Calculated properties

r²SCAN predicts that an O atom (bonded to 1 In and 3 Zn; 2.73 Å from the defect) (the lower in shift of 2 such) at an O vacancy holding two H (charge 0; as two H on metals; the missing O was bonded to 2 In and 2 Zn; nearest metals Zn at 1.9 Å, Zn at 2.3 Å, In at 2.4 Å, In at 2.6 Å and Zn at 2.7 Å) in amorphous In-Zn oxide (In:Zn = 1:3) (remark: not checked against measurements; a learned potential made the glass; includes a lasting rearrangement of the glass; with the core hole its sign may differ) has an initial-state contribution to the O 1s binding energy shift from the average over O atoms in the defect-free film of -0.24 eV and a ΔEB(O 1s, initial state) with respect to the same site in the defect-free cell of -0.15 eV.
r2SCAN on r2SCAN+rVV10 geometries predicts that the reaction Si-H + NH3 → Si-NH2 + H2 of one molecule with one Si-H bond in hydrogenated a-SiC containing 42 atom % H (Si40C44H60 supercell) (at one Si–H bond of length 1.5 Å chosen for a low saddle-point energy, with nearest neighbours 1 H and 3 C for the attacked atom and 1 Si for the leaving atom) (remark: not checked against measurements; the glass is a bond-switching model) has an energy of the pre-reaction complex relative to the gas-phase molecule and the bare glass of -0.04 eV.